- a-InGaZnO₄ at a low density of 5.24 g/cm³, O atom (bonded to 1 In and 2 Zn; 3.00 Å from the defect) at an O vacancy (charge +2; the missing O was bonded to 1 In and 2 Ga; nearest metals Ga at 1.9 Å, Ga at 2.0 Å, In at 2.6 Å, In at 3.0 Å and Zn at 3.5 Å): DFT-r2SCAN (remark: such values missed their lab check; a learned potential made the glass) quadrupole coupling C_Q of ¹⁷O 5.72 MHz, field-gradient asymmetry η 0.52